- lanthanum manganese silicide (La₃MnSi₅) [Imma]: r2SCAN magnetization M 0.00 μB per atom
- copper chromate (CuCrO₄) [Pnma]: r2SCAN+rVV10 magnetization M 0.00 μB per atom
- nickel gallium silicide (Ni₄Ga₃Si) [R3]: r2SCAN magnetization M 0.00 μB per atom
- intermetallic LiAuAl [F4̄3m]: r2SCAN magnetization M 0.00 μB per atom
- rubidium barium bismuth fluoride (RbBaBiF₆) [P6̄]: r2SCAN+U magnetization M 0.00 μB per atom
- rubidium chromium titanium oxide (RbCrTiO₄) [P2₁/m]: r2SCAN magnetization M 0.00 μB per atom
- Co8ZnAl7 [Pm-3m]: r2SCAN magnetization M 0.00 μB per atom
- La6TeO12 [R-3]: r2SCAN magnetization M 0.00 μB per atom
- Nb2Te [P4/nmm]: r2SCAN+D4 magnetization M 0.00 μB per atom
- titanium cobalt silicide (Ti₂CoSi₂) [C2/m]: r2SCAN magnetization M 0.00 μB per atom
- LiBaSrBiSe [P4/nmm]: r2SCAN magnetization M 0.00 μB per atom
- molybdenum gallium nitride (Mo₂GaN) [P6₃/mmc]: PBEsol magnetization M 0.00 μB per atom
- nickel manganese oxide (Ni₃MnO₄) [I4/mmm]: r2SCAN+U magnetization M 0.00 μB per atom
- strontium zirconium ruthenium antimonide (SrZr₂RuSb) [P4/nmm]: r2SCAN magnetization M 0.00 μB per atom
- copper scandium gallium oxide (CuSc₂GaO₅) [P6̄m2]: r2SCAN magnetization M 0.00 μB per atom
- copper molybdenum oxide (Cu₄MoO₅) [P4̄3m]: HSE06 magnetization M 0.00 μB per atom